Computed values

Calculations on HfZrO4 (C2/m) with hybrid DFT (HSE06) yield a calculated band gap Eg of 5.73 eV.
Calculations on In2S2Se (#164) with HSE06+D3(BJ) yield a calculated band gap Eg of 0.00 eV.
With DFT (PBE), we obtain for Mg2Cd2SSeTe2 (#25) a calculated band gap Eg of 1.08 eV.
With HSE06@PBE, we obtain for Bi2Te3 (#166) a calculated band gap Eg of 0.51 eV. When it is measured, the band gap is 0.13 eV (298 K).
With PBE+U, we obtain for GdRh5 (#191) (on the lattice of GdCo5) a calculated band gap Eg of 0.00 eV.
Calculations on ordered Sn0.5Ge0.5 (#166) (+2.25% uniaxial strain along [11-20], other dimensions held) with PBE+rVV10L yield a calculated band gap Eg of 0.00 eV.
With optB88-vdW, we obtain for ordered CdS0.5Te0.5 (#160) a calculated band gap Eg of 0.00 eV.
Calculations on TiWAl4 (#22) with DFT (r2SCAN) yield a calculated band gap Eg of 0.00 eV.
Calculations on Rb2AgBiCl6 (#123) with HSE06+D3(BJ) yield a calculated band gap Eg of 0.55 eV.
Calculations on YSc2AlN4 (#166) with DFT (r2SCAN) yield a calculated band gap Eg of 0.56 eV.
Calculations on SnS (#186) with hybrid DFT (HSE06) yield a calculated band gap Eg of 0.00 eV. When SnS (orthorhombic, Pnma) is measured, the band gap is 1.1 eV (approximate).
With GLLB-SC, we obtain for SnCd3Br8 (#187) (on the lattice of SnGe3Br8) a calculated band gap Eg of 2.67 eV.